DFT results

According to HSE06, a Sn$_2$Cu$_2$Pd(11$\bar{2}$0) slab in P$\bar{6}$m2, no. 187 (t$_{film}$ = 6.6 Å) (remark: doubtful: it includes the strain energy of another functional's geometry) has a surface energy γ of 0.8 J/m^2.

At the PBEsol level, an AgYS$_2$(100) slab in P2/m, no. 10 (t$_{film}$ = 13.0 Å) shows a surface energy γ of 0.4 J/m^2.